Simulation summary

CuCr2O4 (I41/amd) was studied in a study of an altermagnet's splitting in HSE06 (with r²SCAN's k-mesh correction), where its average altermagnetic splitting ⟨ΔE⟩ from HSE06 equals 0.040 eV. Within a study of an altermagnet's splitting in HSE06 (with r²SCAN's k-mesh correction), MnCaSrSb2 (Pna2_1) (remark: from a coarse k-mesh) is found to have an average altermagnetic splitting ⟨ΔE⟩ from HSE06 of 0.019 eV.